Formula, Symmetry, System, Functional, Result
lanthanum zirconium nitride (LaZr₂N₃), P3̄m1, -, r2SCAN meta-GGA, modulus of elasticity in shear 138 GPa; Young's modulus (Y) 337 GPa
Th₅Be₄Ga₂Ge₂Si₃, P3m1, (0001) surface, r2SCAN meta-GGA, specific surface energy 0.60 J/m2
MnIn₁₆GeAs₆Se₃₆, P1, -, r2SCAN+rVV10, calculated energy band gap 0.62 eV
mercury beryllium telluride (HgBe₇Te₈), Pm, -, r2SCAN+rVV10, mean atomic volume 23.9 Å³ per atom